According to a mean-field microkinetic model on r2SCAN+rVV10//rev-vdW-DF2 (worse than guessing on published processes), molybdenum thermal ALD on Mo(110) with Mo((CH3)3CN)2(N(CH3)2)2 in the first half-cycle and NH3 in the second (doses: 10 Pa for 2 s then 100 Pa for 10 s, with 5 s purges) (remark: this model missed its lab check; the model has no sink for the precursor's carbon, so any that stays limits growth; saturation is unsure, as dense layers rebuild the surface; no growth of Mo, with solid C favoured; that may be false, as this functional puts deposition too far uphill) has a net number of Mo atoms deposited per unit area per cycle at 100 °C of 0.00 atoms/nm², a net number of Mo atoms deposited per unit area per cycle at 200 °C of 0.00 atoms/nm², a net number of Mo atoms deposited per unit area per cycle at 300 °C of 0.00 atoms/nm² and a net number of Mo atoms deposited per unit area per cycle at 400 °C of 0.00 atoms/nm².

At the ωB97M-V/SMD//B3LYP-D4 with no outer waters level, WO2(OH)2(H2O)2 + C2H2O4 = WO(C2O4)(OH)2(H2O) + 2 H2O (aqueous) (ligand, in any protonation state: oxalate) (remark: not checked against measurements, and ωB97M-V/SMD's mean absolute error on binding constants is 8.1 log units) shows a log Keq at 25 °C of 4.8 and a ΔG° of reaction at 25 °C of -27.1 kJ/mol.

According to r2SCAN-D4/SMD//B3LYP-D4, the aqueous cleavage of the Si-N bond of SiF3-N(SiH3)2 (a cluster model of silicon nitride) by two HF (3 further explicit waters, etchant at 1 mol/L, its parts already together, associative path) (remark: this method missed its lab check; ωB97M-V's Si-N barriers are far below those from measured etch rates) has a Δ‡G at 25 °C (greatest increase from the reactants or any preceding local minimum) of 32.8 kJ/mol and a base-10 logarithm of the per-bond Eyring rate in s⁻¹ at 25 °C and a pre-associated etchant concentration of 1 mol L⁻¹ of 7.0.

According to r2SCAN+rVV10, anatase TiO2 with 1 Si for Ti in 8 formula units ((101) film at +2% biaxial strain, space group Cm) (remark: not checked against measurements) has a mean distance between titanium and its coordinating neighbours of 1.951 angstrom, a smallest nearest-neighbor distance around Ti of 1.898 angstrom, a Ti-site ECoN of 5.9, a maximum Ti displacement from the ideal position of 0.11 angstrom, a mean distance between silicon and its coordinating neighbours of 1.810 angstrom and a smallest nearest-neighbor distance around Si of 1.775 angstrom.

At the rev-vdW-DF2 level, a single Rh adatom on the adsorbate-free W-terminated WC(0001) face (remark: the same calculation in r2SCAN+rVV10 missed its lab check on barriers) shows a minimum activation energy for surface diffusion by hopping of 0.679 eV.

According to r2SCAN meta-GGA, an O atom (bonded to 1 In, 2 Ga and 1 Zn; 3.24 Å from the defect) at an O vacancy holding one H (charge -1; as H on metal; the missing O was bonded to 1 In, 1 Ga and 1 Zn; nearest metals In at 1.9 Å, Ga at 2.1 Å, Zn at 2.1 Å, Ga at 2.8 Å and Ga at 3.2 Å) in amorphous-phase InGaZnO4 (remark: not checked against measurements; a learned potential made the glass; it may ionize in a larger cell; metals trap two of the electrons, and in HSE06 such forms are almost never as stable as charge +1; without the cell's charged background, about 0.2 eV higher per unit of positive charge; with the core hole its sign may differ) has an initial-state O 1s core-level binding energy shift relative to the O average in the defect-free film of 0.48 eV and an initial-state chemical shift of the O 1s XPS binding energy from the same atom's defect-free value of 0.01 eV.

At the RPBE level, Cl substituting for Mo at the coincidence interface of tetragonal MoSi2(110) with Ti-terminated TiN(111) (one solute atom per 0.71 nm², matched at 4:9 surface cells, rotated by 0.1°, TiN strained by 0.9% and 0.6%) (remark: not checked against measurements; an idealized interface, with no sites tried inside the TiN) shows a segregation energy at the most stable site, relative to a substitutional site in bulk MoSi2 (negative = favorable segregation) of -3.06 eV.

According to dielectric-dependent range-separated hybrid r2SCAN, Se vacancy (V_Se) in an unsupported 1T-PtSe2 monolayer has a q at EF = E_VBM + Eg/2 of 0.00 e, a highest thermodynamically stable charge state of 1 e and a lowest stable charge state of -1 e.

According to rev-vdW-DF2, RuSi(110) (CsCl type, Ru/Si-terminated): cyclo[C(CH2CH3)(SiCl3)CHCHCHCH]* → cyclo[C(CH2CH3)(SiCl2)CHCHCHCH]* + Cl* (remark: this method missed its lab check) has an Ea from the adsorbed reactant of 0.55 eV and a transition-state energy referenced to the vapour-phase reactant of -0.45 eV.

According to HSE06 hybrid DFT, hydrogen interstitial defect in amorphous In-Ga-Zn oxide of metal composition In:Ga:Zn = 4:1:1 (28 electron-trapping sites sampled, Fermi level at the CBM) (remark: a learned potential made the glass) has a proportion of sites with equilibrium charge state +1 of 100 %.

According to HSE06 hybrid DFT, an O vacancy with added Cl near the interface of amorphous HfO2 on amorphous InGaZn4O7 (0.6 Å into the amorphous InGaZn4O7 from interface 1) (remark: one site in one model; shallow levels aren't counted) has a charge state stable throughout the band gap of amorphous InGaZn4O7 of 1 e.

According to B2GP-PLYP-D3(BJ)//ωB97X-D3(BJ), gaseous SiH2FI (name: fluoroiodosilane) has a VIE of 10.05 eV and an ionization energy (adiabatic) of 9.69 eV.

According to DD-PBE0 on HSE06 geometries, a complex of a P-for-Si substitution and a H interstitial in alpha-quartz SiO2 [P3221] (charge +1, spin 1/2, about C1 symmetry, nucleus: O with 1 P at 1.51 Å and 1 Si at 1.65 Å, 1.51 Å from the atom with the most spin) (remark: this charge is never the stable one) has an isotropic ¹⁷O hyperfine constant A_iso of -61.6 MHz, an A_dip(¹⁷O) (A∥ = A_iso + 2A_dip) of -18.5 MHz, an electric quadrupole interaction constant eQV_zz/h of O-17 of -7.60 MHz and a Voronoi atomic spin population ρ of 0.098 electrons.

At the PBE0-D3(BJ) level, gaseous Pd(OAc)2 shows a r(Pd-O) between the central atom and the ligand of 2.030 angstrom, an IAO charge on the central Pd of 0.84 e and an atoms-in-molecules (AIM) charge of the central Pd atom of 0.93 e.

According to HISS, a Tc-for-Ga substitution in β-Ga2O3 [C2/m] (gallium site having 6 oxygen neighbours, mean distance 2.00 Å, excess of spin-up over spin-down worth 3 μB at charge +1 and 2 μB at charge 0) (remark: this method missed its lab check) has a (+/0) level relative to the valence band maximum of 4.03 eV and a (+/0) level's depth below the conduction band minimum of 1.36 eV.

According to CCSD(T)//ωB97X-D3(BJ), the gas-phase dissociation AlH3(PMe3) → AlH2(PMe3) + H (remark: not checked against measurements) has a BDE(0 K) of 3.59 eV.

At the ωB97M-V//r2SCAN+rVV10 level, adsorbed HfCl4 on rutile GeO2(110) after fluorination to 5.6 terminal plus 5.6 bridging F per nm² (molecular adsorption, coverage 0.93 nm⁻²) (remark: not checked against measurements; depends on the slab's thickness) shows an energy of adsorption, negative when adsorption is favorable of -0.61 eV.

At the r2SCAN meta-GGA level, a La-for-Si substitution in WSi2 [I4/mmm] (remark: not checked against measurements; may not be converged with the cell's size) shows a solution energy of La relative to bulk La and bulk Si of 5.87 eV.

At the r2SCAN+rVV10 on r2SCAN geometries level, one impact of a neutral 15 eV He atom on bare W(100) (incident along the normal, on a line that passes 1.87 Å from W at the top and 1.94 Å from W at the top, slab at 0 K, at the moment of the greatest force on the projectile) (remark: not checked against measurements; one trajectory, not a mean) shows a potential energy relative to the slab at rest and the projectile at infinity of 14.21 eV.

At the HSE06 on r2SCAN geometries level, a Ga atom (neighbours O at 1.86, 1.86, 1.93, 1.95 and 1.98 Å; nearest metal In at 2.99 Å; 2.12 Å from the defect) at an O vacancy (charge +1; the missing O was bonded to 1 In and 3 Ga; nearest metals Ga at 1.8 Å, Ga at 2.1 Å, Ga at 2.5 Å, In at 2.5 Å and Ga at 3.2 Å) in amorphous In-Ga-Zn oxide (In:Ga:Zn = 1:4:1) (remark: a learned potential made the glass; this form is never the stable one in HSE06) shows a s contribution to the local spin moment in the PAW sphere of 0.000 electrons, an α minus β p-electron population in the atom's PAW sphere of 0.002 electrons and an atomic d spin population ρd within the PAW radius of 0.003 electrons.

At the r2SCAN+rVV10 level, wz-Zn0.67Mg0.33O with Ge and compensating vacancies on 2.08% and 2.08% of the cation lattice sites, respectively (no applied stress, one quasirandom Zn30Mg16GeO48 supercell, lowest-energy route found for polarity inversion of 48 f.u., path unconstrained) shows a V/N_cation at the transition state of 22.55 Å^3, a c/a at the transition state of 1.347 and a theoretical electronic band gap (at the transition state) of 1.9 eV.

At the DFT (PBEsol) level, Cu_1 on monolayer MoTe2 (remark: the same calculation in r2SCAN+rVV10 missed its lab check on metal adatoms) shows an energy of adsorption from the free atom (negative for stable adsorption) of -1.747 eV.

According to optB86b-vdW, an anti-aligned ZrSe2-on-GaSe bilayer in the AbbA CbA registry (site order bottom to top, uppercase = anion, coherently strained layers) (remark: not checked against measurements; sensitive to the choice of valence shells) has an E_rel (reference stacking: AbbA BaC) of -22.31 meV per unit cell and a d_int (distance between the layers' facing atomic planes) of 3.043 angstrom.

At the rev-vdW-DF2 level, CH2CC_ads on cobalt (0001) shows a net charge of the adsorbed species by Bader analysis of -0.84 e, a ΔΦ_ads at an area of 0.85 nm² per adsorbate of -0.30 eV and an upper end of the adsorbate's harmonic vibrational spectrum of 3070 cm⁻¹.

According to r2SCAN meta-GGA, Sc-doped wurtzite GaN with Sc on 41.7% of cation sites ((0001) growth plane, -2% biaxial strain, disorder represented by a single quasi-random Ga28Sc20N48 supercell) (remark: not checked against measurements) has a thickness-extensional coupling factor squared, k_t² of 4.3 %.

At the optB88-vdW//rev-vdW-DF2 level, loss of one H atom from adsorbed Mo(OH) to the surface, forming MoO* and H*, on Si-terminated Mo3Si(110) (remark: the same calculation in rev-vdW-DF2 missed its lab check; the barrier may be too low, as DFT didn't follow the whole path) shows an Ea from the adsorbed reactant of 1.42 eV.

At the harmonic transition-state theory on rev-vdW-DF2 level, the reaction C2H5* + O* → CH3CH* + OH* on Ir(211) (remark: this method missed its lab check on barriers) shows a log10(kf/s⁻¹) at 200 °C, per site at unit coverages of -1.9, a log10(kf/s⁻¹) at 300 °C, per site at unit coverages of 0.8, a log10(kf/s⁻¹) at 400 °C, per site at unit coverages of 2.7 and a log10(k_rev/s⁻¹) at 300 °C, per site at unit coverages of -1.3.

At the r2SCAN+rVV10 level, HF-modified α-MoO3(010) (7.0 molecules/nm² adsorbed on the bare surface) (1.29 nm² surface cell) (remark: a rebuilt layer, which a real surface needn't reach; the slab may be too thin) shows a Bader charge before modification (mean), lifted surface O bonded to 2 added H of -0.70 e and a mean Bader charge on the modified surface, lifted O bonded to 2 added H of -1.21 e.

According to rev-vdW-DF2, the band of the bend of OH bonded to two Ta (the higher in wavenumber of 2 such; one mode per cell) on amorphous Ta2O5 with 4.7 OH per nm² (1.3 nm² cell) (remark: such values missed their lab check in r2SCAN+rVV10; one small patch, and a learned potential made the glass) has a harmonic wavenumber of 938 cm⁻¹.

According to HSE06-D3(BJ)//r2SCAN+rVV10, the reaction Si (adatom) + Ge (top layer) → Si (top layer) + Ge (adatom) (incorporation of an adatom) on clean Ge(001)-2×1 (2.56 nm² cell) (remark: not checked against measurements) has an incorporation energy (negative if favourable) of -0.27 eV.

At the r2SCAN+rVV10 level, wurtzite AlN co-doped with Mg (12.5% of cation sites) and Ti (12.5% of cation sites) (fully relaxed, one Al36Mg6Ti6N48 SQS, uniform switching through the layered hexagonal (P6_3/mmc) structure) (remark: not checked against measurements) shows a polarization reversal barrier of 110.0 meV per formula unit, a ΔE(reversed − initial), same dopant site occupancy of -3.4 meV per formula unit and a ½ΔP on switching, c-axis component of 126.2 μC/cm2.

According to harmonic transition-state theory on rev-vdW-DF2, the Langmuir–Hinshelwood reaction between MoO2(NH)Br* and H* giving MoO2(NH)* and HBr* on Mo/N-terminated beta-Mo2N(001) (remark: this method missed its lab check on barriers; only an estimate, as no saddle converged) has a log10(k_rev/s⁻¹) at 300 °C, per site at unit coverages of 7.1.